Calculated properties

At the DFT-r2SCAN level, CoZn3 (space group I4/mmm, No. 139) (non-spin-polarized) shows a formation energy of 0.03 eV/atom.
At the r²SCAN0 level, Ba24GaO36Sr11 (space group Pm, No. 6) (remark: the magnetic order is undecided) shows a largest atomic moment of 0.09 μB and a magnetisation of 0.01 T.
According to DFT-r2SCAN, Ag4MgSc3(01-18) (space group R-3m, No. 166) has a work function of 3.70 eV.
According to B3LYP, HgZn15Ga8O16N8 (space group P1) has a net magnetic moment of 0.00 μB/atom.